compound & system & theory & remark & result \\
\hline
oxidation of the Si-C linkage of the cluster Si(OH)$_2$F-CH$_3$, modelling a low-dielectric-constant organosilicate, by aqueous H$_2$O$_2$ in the presence of F⁻ & 3 extra waters included explicitly, relative to the preassociated etchant at 1 M, multistep oxidation path & ωB97M-V/SMD//B3LYP-D4 & this method missed its lab check; probably too high, as this functional overestimates saddles with a long O-O bond & electronic energy of the second transition state relative to the separated reactants (C-O forms, Si-C breaks, O-O breaks and H transfer) 89.3 kJ/mol \\
SiH$_3$-SiH$_3$/NH$_2$O⁻ etch reaction (silicon cluster model, Si-Si bond breaking, aqueous) & 1 M etchant, 3 more waters treated explicitly, associative channel & ωB97M-V/SMD//B3LYP-D4 & this method missed its lab check; the vibrations don't confirm a saddle & electronic energy of the second transition state relative to the separated reactants (Si-O forms and Si-Si breaks) -4.9 kJ/mol \\
reaction of NH$_2$O⁻ with GeH$_2$(GeH$_3$)-H (a germanium cluster model) in water that breaks the Ge–H bond & 1 M etchant, 3 more waters treated explicitly, associative channel & ωB97M-V/SMD//B3LYP-D4 & this method missed its lab check; no saddle was found, so a constrained structure stands in for it & electronic energy of the second transition state relative to the separated reactants (Ge-H breaks) 71.1 kJ/mol \\
the aqueous oxidation of the Si-C bond of Si(OSiH3)2(OH)-CH3 (a cluster model of a low-k organosilicate) by HO2⁻ & 3 further explicit waters, etchant at 1 mol/L, multistep oxidation & ωB97M-V/SMD//B3LYP-D4 & this method missed its lab check; probably too high, as this functional overestimates saddles with a long O-O bond & electronic energy of the second transition state relative to the separated reactants (C-O forms, Si-C breaks, O-O breaks and H transfer) 54.4 kJ/mol \\